| compound | space group | system | method | result |
|---|---|---|---|---|
| CrC3O6 | R-3c | - | r2SCAN+U+rVV10 | formation energy -1.5 eV per atom |
| Ge2ON2 | Cc | - | r2SCAN | shear modulus 55 GPa; Young's modulus 137 GPa |
| BeAl2O4 | Fd-3m | - | r2SCAN | magnetic moment 0.0 μB per atom |
| CdHg3O4 | R-3m | - | r2SCAN+rVV10 | density 9.70 g/cm³; energy above competing phases 63 meV/atom; cohesive energy 2.48 eV/atom |
| La3MnFe2C6 | Amm2 | (111) surface | r2SCAN | surface energy 1.4 J/m² |
| NbFeCa2O6 | P1 | - | HSE06 | calculated least direct gap 2.92 eV |
| Ni4Si3 | I-43d | - | r2SCAN | density 6.44 g/cm³; energy above competing phases 202 meV/atom; cohesive energy 4.96 eV/atom; states at Fermi level 0.45 per eV per atom |
| SnNi8Co18 | Im-3m | - | r2SCAN | bulk modulus 187 GPa |